Computed values

| Compound | Symmetry | System | Method | Result |
|---|---|---|---|---|
| tetragonal CoNi4Si10 | #139 | -1% axial strain in the [100] direction | GFN1-xTB (tight binding) | energy relative to the unstrained cell 0.452 meV/atom; uniaxial stress, positive in tension -0.675 GPa |
| O3-sodium cobalt oxide | #166 | uniaxial strain ∥ [1-100]: +2.4%, transverse dimensions constant | vdW-DF2 | energy relative to the unstrained cell 5.106 meV/atom; uniaxial stress, positive in tension 6.445 GPa |
| monoclinic CdBiO2Cl | #11 | +1% axial strain in the [001] direction | MACE-MPA-0+D3(BJ) (machine-learned potential) | energy relative to the unstrained cell 0.441 meV/atom; uniaxial stress, positive in tension 0.733 GPa |
| GeSiO4 | P21 | -1.6% biaxial strain in the (001) plane | MACE-MPA-0 (machine-learned potential) | energy relative to the unstrained cell 1.314 meV/atom; mean in-plane stress, positive in tension -0.851 GPa |